First-principles data

* Li2TaSbO6 (R3): DFT (PBE) directional harmonic mean hole mass ⟨1/mh*⟩⁻¹ 2.170 m_e, modulus of rigidity (Hill average) 102.1 GPa, isotropic Young's modulus in the Voigt–Reuss–Hill (VRH) scheme 245.7 GPa, C11 254.4 GPa, C12 47.30 GPa
* HfZrSnSe6, atomically thin sheet, in-plane strain: +4.5%, biaxial: rSCAN computed direct band gap 1.160 eV
* BaAlGeH (P3m1, trigonal): PBE0@PBE computed direct band gap 2.192 eV
* YAlO3 (I4/mcm, tetragonal): DFT (PBE) (remark: doubtful) directional harmonic mean hole mass ⟨1/mh*⟩⁻¹ 2.165 m_e
* SnSi5 (P21/m, monoclinic), under biaxial strain of +1% in the (001) plane: r2SCAN+rVV10 directional harmonic mean hole mass ⟨1/mh*⟩⁻¹ 0.234 m_e, strain energy 2.700 meV per atom, mean in-plane normal stress in the tension-positive convention 1.897 GPa
* Mo12Pt2AgAl (P2/m, monoclinic), under biaxial strain of -3% in the (010) plane: DFT (PBE) d_max from Al to its first coordination shell 2.820 Å, lattice strain Δd/d0 of the (010) planes 2.019 %
* Sn2PbSi5 (Cmm2, orthorhombic): WC near-Fermi-level density of states (DOS, window half-width ≈ 0.2 eV) 0.093 states/eV per atom
* AgHV2O6 (R3, rhombohedral): PW91 computed direct band gap 1.074 eV
* Zn6SeS2Te3 (P31m, trigonal): DFT (PBEsol) density 5.302 g/cm3, average nearest-neighbor distance 2.418 Å, a-axis lattice constant 7.045 Å, unit cell dimension c 6.690 Å, ⟨d⟩ from the Zn site to its 4 NNs 2.502 Å
* rutile TiO2: GW (G0W0@PBE) computed Eg 3.13 eV; vs expt.: band gap = 3.0 eV (rutile, direct)
* monoclinic Cr3Se4 (C2/m, monoclinic): HSE06 hybrid DFT computed Eg 0.00 eV
* In8TeSSe6 (Cm), -0.8% biaxial strain in the (100) plane: PET-MAD-S 1.6+D3(BJ) (machine-learned potential) strain energy 0.934 meV per atom, mean in-plane normal stress in the tension-positive convention -0.666 GPa
* Cd5HgS3Se3 (Cm), +3% biaxial strain in the (001) plane, other dimensions held: DFT (PBEsol) conduction-band effective mass 0.04 m_e
* Li5PS4Cl2 (Amm2, orthorhombic): r2SCAN meta-GGA computed direct band gap 3.248 eV
* Sn3Si2 (Cm, monoclinic): r2SCAN meta-GGA volume 28.5 Å3/atom
* TiSnSSe3, atomically thin sheet: DFT (PBE) work function Φ 5.83 eV